Computed values

At the HSE06 hybrid DFT level, CuHg<sub>2</sub>GaS<sub>4</sub> in I-4 shows a lattice thermal conductivity along a at 300 K by the Boltzmann equation in HSE06 of 1.49 W/(m K), a lattice thermal conductivity along b at 300 K by the Boltzmann equation in HSE06 of 1.49 W/(m K), a lattice thermal conductivity along c at 300 K by the Boltzmann equation in HSE06 of 1.32 W/(m K), a free path beyond which half of the heat is carried at 300 K by the Boltzmann equation in HSE06 of 88.9 nm, a mean lattice thermal conductivity with one isotope of each element at 300 K by the Boltzmann equation in HSE06 of 1.44 W/(m K) and a share of the heat-carrying phonons' scattering that is by four-phonon collisions at 300 K by the Boltzmann equation in HSE06 of 28.8 %.

At the HSE06 hybrid DFT level, InAlAs<sub>2</sub> in R3m shows a lattice thermal conductivity along a at 300 K by the Boltzmann equation in HSE06 of 28.70 W/(m K), a lattice thermal conductivity along b at 300 K by the Boltzmann equation in HSE06 of 28.70 W/(m K), a lattice thermal conductivity along c at 300 K by the Boltzmann equation in HSE06 of 21.70 W/(m K), a free path beyond which half of the heat is carried at 300 K by the Boltzmann equation in HSE06 of 177.6 nm, a mean lattice thermal conductivity with one isotope of each element at 300 K by the Boltzmann equation in HSE06 of 26.42 W/(m K) and a share of the heat-carrying phonons' scattering that is by four-phonon collisions at 300 K by the Boltzmann equation in HSE06 of 11.8 %.

According to HSE06 hybrid DFT, β′-MoO3 in P21/c has a lattice thermal conductivity along a at 300 K by the Boltzmann equation in HSE06 of 7.63 W/(m K), a lattice thermal conductivity along b at 300 K by the Boltzmann equation in HSE06 of 3.16 W/(m K), a lattice thermal conductivity along c at 300 K by the Boltzmann equation in HSE06 of 3.76 W/(m K), a free path beyond which half of the heat is carried at 300 K by the Boltzmann equation in HSE06 of 4.4 nm, a mean lattice thermal conductivity with one isotope of each element at 300 K by the Boltzmann equation in HSE06 of 4.91 W/(m K) and a share of the heat-carrying phonons' scattering that is by four-phonon collisions at 300 K by the Boltzmann equation in HSE06 of 14.2 %.

At the HSE06 hybrid DFT level, In<sub>3</sub>AlP<sub>4</sub> in P-43m shows a lattice thermal conductivity along a at 300 K by the Boltzmann equation in HSE06 of 41.15 W/(m K), a lattice thermal conductivity along b at 300 K by the Boltzmann equation in HSE06 of 41.15 W/(m K), a lattice thermal conductivity along c at 300 K by the Boltzmann equation in HSE06 of 41.15 W/(m K), a free path beyond which half of the heat is carried at 300 K by the Boltzmann equation in HSE06 of 504.5 nm, a mean lattice thermal conductivity with one isotope of each element at 300 K by the Boltzmann equation in HSE06 of 41.43 W/(m K) and a share of the heat-carrying phonons' scattering that is by four-phonon collisions at 300 K by the Boltzmann equation in HSE06 of 16.7 %.